Computed values

| crystal | space group | theory | ρ_calc [g/cc] | mean nearest-neighbour (NN) spacing [Å] | a-axis length [Å] | cell parameter along the c axis [Å] | mean bond length between the Al site and its 4 nearest neighbours [Å] |
|---|---|---|---|---|---|---|---|
| tetragonal AgAuAl2Se4 | I-4 | DFT (r2SCAN) | 5.740 | 2.460 | 5.946 | 11.04 | 2.400 |